Simulation summary

SiC [P63mc], V on Si's site at the Si core of the Frank partial of vacancy type, 4H polytype, Burgers vector 1/4[0001], line along ⟨11-20⟩, fault plane (0001), lowest core structure found, one defect per 12.3 Å of line / HSE06 on r²SCAN geometries (remark: not checked against measurements) / lowest-formation-energy charge state in the dislocation core, E<sub>F</sub> at midgap 0.00 e / stable q (bulk site, E<sub>F</sub> − E<sub>V</sub> = E<sub>g</sub>/2) 0.00 e / charge transition level ε(+1/0) at the dislocation core, relative to the bulk VBM 0.99 eV / charge transition level ε(0/-1) at the dislocation core, relative to the bulk VBM 1.84 eV / Fermi level above the bulk VBM at which the defect in the bulk changes between charge states +1 and 0 1.05 eV / Fermi level above the bulk VBM at which the defect in the bulk changes between charge states 0 and -1 1.96 eV